Calculated properties

Task: estimate the PBEsol result for AsBa2Pd6Si [R-3m].
Answer: formation energy per atom -0.68 eV/atom

Task: estimate the rev-vdW-DF2 result for HfSSe9Sn4 [Cm] (remark: doubtful: it includes the strain energy of another functional's geometry).
Answer: formation energy per atom -0.49 eV/atom

Q: What does HSE06 give for Ag3ZnIn8 [Pm-3m] (remark: doubtful: it includes the strain energy of another functional's geometry)?
A: The formation energy per atom is -0.02 eV/atom.

Task: estimate the SCAN+rVV10 result for Mo5TaTi3 [Cm] (remark: doubtful: it includes the strain energy of another functional's geometry).
Answer: formation energy per atom -0.11 eV/atom

Task: estimate the PBEsol result for TlGaO2 [Ima2].
Answer: formation energy per atom -1.43 eV/atom

Q: What does rVV10 give for O6PdPtRu [P312]?
A: The formation energy per atom is -0.66 eV/atom.

Task: estimate the MACE-MPA-0 (machine-learned potential) result for BaPdSb2 [Cmcm].
Answer: formation energy per atom -0.80 eV/atom

Q: What does PET-MAD-S 1.6 (machine-learned potential) give for AgHg3Pd3 [C2/m]?
A: The formation energy per atom is -0.17 eV/atom.

Task: estimate the GAM result for SrCuBi [P63/mmc] (remark: doubtful: it includes the strain energy of another functional's geometry).
Answer: formation energy per atom -0.16 eV/atom

Task: estimate the LDA result for Ni3B [Cmcm] (remark: doubtful: it includes the strain energy of another functional's geometry).
Answer: formation energy per atom -0.27 eV/atom
Experimentally, Ni3B (orthorhombic, Pnma) has a formation enthalpy of -88.9 kJ/mol, or -0.23 eV/atom (298 K).

Task: estimate the BEEF-vdW result for ordered Hf0.5Ti0.5VO4 [Cmmm] (remark: doubtful: it includes the strain energy of another functional's geometry).
Answer: formation energy per atom -2.78 eV/atom

Task: estimate the rVV10 result for TaWS4 [Pmmn].
Answer: formation energy per atom -1.02 eV/atom